{"compound": "fluorite-type PtSn₂", "space_group": "No. 225", "method": "PBEsol", "mean density of states in a window of roughly ±0.2 eV centred on E_F [states/eV per atom]": 0.347, "avg. Fermi velocity v_F [10⁵ m/s]": 8.803, "polarization-averaged intraband plasma energy [eV]": 5.859, "direction-averaged resistivity scaling figure of merit (ρ_0λ) [10⁻¹⁶ Ω m²]": 13.97}
{"compound": "rock-salt NbC", "space_group": "Fm-3m", "method": "PBE", "mean density of states in a window of roughly ±0.2 eV centred on E_F [states/eV per atom]": 0.362, "avg. Fermi velocity v_F [10⁵ m/s]": 8.176, "polarization-averaged intraband plasma energy [eV]": 7.581, "direction-averaged resistivity scaling figure of merit (ρ_0λ) [10⁻¹⁶ Ω m²]": 7.066}
{"compound": "Ni₂SnTi", "space_group": "No. 225", "method": "LDA", "mean density of states in a window of roughly ±0.2 eV centred on E_F [states/eV per atom]": 0.625, "avg. Fermi velocity v_F [10⁵ m/s]": 3.203}
{"compound": "B2 CdLa", "system": "at 2 GPa", "method": "revTPSS", "mean density of states in a window of roughly ±0.2 eV centred on E_F [states/eV per atom]": 1.217, "avg. Fermi velocity v_F [10⁵ m/s]": 3.498}
{"compound": "CNNbTi", "space_group": "No. 156", "system": "on the lattice of NbMoCN", "method": "PBEsol", "mean density of states in a window of roughly ±0.2 eV centred on E_F [states/eV per atom]": 0.600, "avg. Fermi velocity v_F [10⁵ m/s]": 3.145, "polarization-averaged intraband plasma energy [eV]": 4.338, "in-plane Drude plasma frequency [eV]": 4.787, "c-axis Drude plasma frequency [eV]": 3.262, "direction-averaged resistivity scaling figure of merit (ρ_0λ) [10⁻¹⁶ Ω m²]": 9.575}
{"compound": "NiRuSi₂Ti", "space_group": "No. 119", "method": "WC", "mean density of states in a window of roughly ±0.2 eV centred on E_F [states/eV per atom]": 0.578}
{"compound": "B2 AuY", "method": "PBEsol", "mean density of states in a window of roughly ±0.2 eV centred on E_F [states/eV per atom]": 0.607, "avg. Fermi velocity v_F [10⁵ m/s]": 6.030, "polarization-averaged intraband plasma energy [eV]": 5.374, "direction-averaged resistivity scaling figure of merit (ρ_0λ) [10⁻¹⁶ Ω m²]": 11.81}
{"compound": "NaCl-type scandium monoarsenide", "method": "PBE", "mean density of states in a window of roughly ±0.2 eV centred on E_F [states/eV per atom]": 0.136, "polarization-averaged intraband plasma energy [eV]": 2.913, "direction-averaged resistivity scaling figure of merit (ρ_0λ) [10⁻¹⁶ Ω m²]": 41.42}